trigonal Cd₂SrSb₂ [P3̄m1] by PBEsol (remark: doubtful) → D(E) averaged from about 0.2 eV below to about 0.2 eV above EF 0.034 states/eV per atom
Pt3Cu [Pmmm], +2.4% uniaxial strain along [001], other dimensions held by PBE → D(E) averaged from about 0.2 eV below to about 0.2 eV above EF 1.450 states/eV per atom, mean magnitude of the group velocity on the Fermi surface 2.601 10⁵ m/s, energy relative to the unstrained structure 6.864 meV atom⁻¹